DFT results

amorphous SiO2 with 4.1 OH per nm², etch step (*O)3Si(OH) + HF(g) → (*O)3SiF + H2O(g) (HF replacing OH, with a neighbouring group of the surface as the proton's relay), at a site where one Si atom starts bonded to O at 1.59, O at 1.61, O at 1.64, O at 1.65 Å, 1.45 nm² cell
functional: ωB97M-V//r²SCAN+rVV10
remark: r2SCAN+rVV10 missed its lab check on barriers; one patch of a glass that a learned potential made; one site of one small amorphous model; the surface is metastable, as it has a lower form
activation barrier (from the adsorbed state): 0.77 eV
transition-state energy (relative to the separated reactants): 0.07 eV
reverse barrier (from an intermediate): 0.54 eV

Si(111) terminated with one F per outermost Si atom, etch step (*Si)3Si• + IF5(g) → (*Si)3SiF + IF4(g) (the dangling bond taking F from IF5), surface area of 1.15 nm² per cell
functional: HSE06-D3(BJ)//r²SCAN+rVV10 with a ωB97M-V cluster correction
remark: r2SCAN+rVV10 missed its lab check on barriers; semilocal DFT tends to lower or remove radicals' barriers
activation barrier (from the adsorbed state): 0.39 eV
transition-state energy (relative to the separated reactants): 0.03 eV
reverse barrier (from the adsorbed products): 1.95 eV
overall barrier (largest rise from any state to a later one, desorption included): 0.39 eV

amorphous Si3N4 with 4.3 NH2 and 4.3 NH per nm², reaction N-H* + Ru(C6H6)(chd) → N-Ru(chd)(C6H6·H)* (Ru(C6H6)(chd) = (benzene)(1,3-cyclohexadiene)ruthenium), 1.16 nm² cell
functional: ωB97M-V//r²SCAN+rVV10
remark: r2SCAN+rVV10 missed its lab check on barriers; a lower path may exist; its edge-sharing tetrahedra may be unusually reactive; one patch of a glass that a learned potential made; the slab has a lower form
activation barrier (from the adsorbed state): 2.30 eV
transition-state energy (relative to the separated reactants): 1.25 eV